Computed values

KTi9Ta3C8O6 (P31m) by r2SCAN → bulk modulus K 106 GPa
Ti4Ge3Sb5 (P-42m) by r2SCAN → bulk modulus K 102 GPa
intermetallic Th3Bi (P4/nmm, no. 129) by r2SCAN → bulk modulus K 60 GPa
Mg4Al15Si13N35 (P3m1, no. 156) by r2SCAN → bulk modulus K 184 GPa
Ba7CuAl17Se32 (P1) by r2SCAN → bulk modulus K 30 GPa
Ta3S (P4/nmm) by r²SCAN+D4 → bulk modulus K 97 GPa
tantalum vanadium silicide Ta2VSi2 (P4/mbm, no. 127) by LDA → bulk modulus K 228 GPa
intermetallic PtAuHg2 (I4/mmm, no. 139) by r2SCAN → bulk modulus K 132 GPa
Zr6Pd16Zn7 (Fm-3m) by r2SCAN → bulk modulus K 157 GPa
HgSn(BO3)2 (R-3, no. 148) by r²SCAN+rVV10 → bulk modulus K 150 GPa
pyrite-type palladium diarsenide by r²SCAN+rVV10 → bulk modulus K 128 GPa
intermetallic Rh4Pd3 (R-3m, no. 166) by PBEsol → bulk modulus K 252 GPa